- pristine C54 TiSi$_{2}$(001), surface Ti atom (bonded to 8 Si, and to O and C of the adsorbate; level with the adsorbate-free surface's top heavy atom) beside intact adsorbed Mo(CO)6, θ = 0.64 nm⁻²: RPBE ΔSCF on r²SCAN+rVV10 geometries (remark: its lab check passed, but had no case like this; the thin slab distorts; the surface is metastable, as it has a lower form; at best metastable, as a reacted form is lower) Ti 2p3/2 chemical shift referenced to the substrate's own Ti 2p3/2 line 0.51 eV
- NH/TiN(111) (1 ML, bulk-continuation N sites), Ti atom (in C7H13N2Ti; bonded to 2 N and 5 C, and to N of the surface) of the adsorbed product of the step N-Ti(C5H5)(NMe2)2* + NH3 → N-Ti(C5H5)(NH2)(NMe2)* + HNMe2 (earlier: TiCp(NMe2)3 binds at N-H and loses NMe2 as HNMe2), θ = 1.08 nm⁻²: RPBE ΔSCF on r²SCAN+rVV10 geometries (remark: its lab check passed, but had no case like this; an idealized termination; the product may have lower forms; less sure for a transition metal in a compound) Ti 2p3/2 chemical shift referenced to the substrate's own Ti 2p3/2 line 0.91 eV
- clean anatase TiO$_{2}$(101) surface, surface Ti atom (bonded to 5 O, and to Cl of the adsorbate; 0.8 Å below the adsorbate-free surface's top heavy atom; one of 2 alike) beside intact adsorbed SiH2Cl2, θ = 0.86 nm⁻²: HSE06 ΔSCF on r²SCAN+rVV10 geometries (remark: its lab check passed, but had no case like this; at best metastable, as a reacted form is lower; less sure for a transition metal in a compound) Ti 2p3/2 chemical shift referenced to the substrate's own Ti 2p3/2 line -0.17 eV
- bare monoclinic ZrO2(-111), Ti atom (bonded to 4 Cl, and to O of the surface) of intact adsorbed TiCl4, coverage 0.75 per nm²: r²SCAN ΔSCF on r²SCAN+rVV10 geometries (remark: not checked against measurements; less sure, as electrons probably drifted into a level that the hole pulls down; less sure for a transition metal in a compound) Ti 2p3/2 CLS relative to Ti coordinated to 4 Cl in an isolated TiCl$_{4}$ molecule -1.76 eV, final-state relaxation contribution to the Ti 2p3/2 chemical shift from titanium bonded to 4 chlorine atoms in the free TiCl$_{4}$ molecule -1.50 eV